At the LDA level, NbBC (P-6m2) shows a DOS near EF (about ±0.4 eV) of 0.366 states/eV per atom.

According to PBEsol, La6Ag3Au (Amm2) has a DOS near EF (about ±0.4 eV) of 1.101 states/eV per atom, a polycrystalline shear modulus in the Voigt-Reuss-Hill approximation of 19.89 GPa, an E_Hill of 51.98 GPa, a largest normal-mode wavenumber at the simulation cell's Brillouin-zone center of 123.4 cm-1, a ΔH_mix relative to La3Au2 (I4/mmm) and La3Ag2 (I4/mmm) of -1.101 meV atom⁻¹ and a polycrystalline Poisson's ratio ν (Hill average) of 0.307.